According to r²SCAN+rVV10, the etch step Cl2(g) → Cl (on 1 O and 2 Zr) + Cl (on 1 Zr) (Cl2 breaking its Cl-Cl bond) on bare monoclinic ZrO2(001) (1.07 nm² cell) (remark: the molecule's bond ends only stretched, and its full parting wasn't followed; the surface is metastable, as it has a lower form; charges from the smooth valence density) has a summed Bader partial charge of the atoms supplied by the gas (after reaction, before product desorption) of -0.45 e. At the r²SCAN+rVV10 level, the etch step PF3(g) → F (on 1 Ga) + PF2 (on 1 As) (PF3 breaking its P-F bond) on bare GaAs(110) slab (lateral cell size: 1.35 nm²) (remark: charges from the smooth valence density) shows a net charge of the gas-derived atoms at the transition state from Bader analysis of -0.57 e and a summed Bader partial charge of the atoms supplied by the gas (after reaction, before product desorption) of -0.66 e. According to r²SCAN+rVV10, the reaction PH3(g) → PH2* + H* (dissociative adsorption; PH2 goes to the Ga atom and H to the N atom) at two bonded surface atoms (bare Ga and bare N) on bare (11-20) face of GaN (computational cell spanning 1.14 nm^2) (remark: charges from the smooth valence density) has a TS Bader charge summed over the atoms from the gas of 0.09 e and a total Bader charge of the incoming gas-phase atoms with the products adsorbed of 0.13 e. According to r²SCAN+rVV10, the etch step CF4(g) → CF2 (on 1 N) + 2 F (each on 1 Al), with the surface's Al-N formed, and Al-N parted (CF4 breaking its C-F bond) on bare AlN(10-10) (0.93 nm² cell) (remark: crowded by its periodic images; charges from the smooth valence density) has a net charge of the gas-derived atoms at the transition state from Bader analysis of -0.54 e and a summed Bader partial charge of the atoms supplied by the gas (after reaction, before product desorption) of -0.75 e.